Crystal	Space group	System	Functional	Remark	Result
orthorhombic In2AlBAs4	Pmm2	-	DFT-PBEsol	-	volume 23.2 Å³/atom
hexagonal TiReSi(10-10) surface	P-62m	thickness t = 13.7 Å	DFT-r2SCAN	doubtful: it includes the strain energy of another functional's geometry	surface energy 2.99 J/m2